Simulation summary

Formula, Space group, Functional, Remark, net magnetic moment μ [Bohr magnetons per atom]
ScGa3S6, "R3, #146", r²SCAN, -, 0.00
Fe13Si3, "Pm-3m, #221", r²SCAN, -, 1.95
SnS, "Pnma, #62", vdW-DF-cx, -, 0.00
PbZr15O32, "P1, #1", r²SCAN0, -, 0.00
Bi2MgS4, "Fd-3m, #227", r²SCAN+rVV10, -, 0.00
AgAsSe2, R-3m, r²SCANh, -, 0.00
Hf5Si3, "P6_3/mcm, #193", r²SCAN, -, 0.00
Ca4TbO(BO3)3, "Cm, #8", r²SCAN, 4f moments left out, 0.00